Simulation summary

Compound & Space group & Functional & Result \\
\hline
BaZr2As2O & P4/mmm & r2SCAN meta-GGA & mean net atomic charge of Ba from Bader analysis 1.40 e; mean net atomic charge of Zr from Bader analysis 1.67 e; mean net atomic charge of As from Bader analysis -1.65 e; mean net atomic charge of O from Bader analysis -1.44 e \\
Ti$_3$W$_2$O$_{12}$ & #60 & r2SCAN meta-GGA & E$_{coh}$ (SOC) 6.46 eV atom⁻¹ \\